Computed values

Compound	Symmetry	Method	Remark	Formation enthalpy [eV per atom]
Y$_{2}$Ti$_{3}$MnAl$_{4}$C$_{2}$	Fmmm	r2SCAN	not the ground state	-0.44
CdPb$_{3}$Se$_{4}$	Pm-3m	HSE06	-	-0.57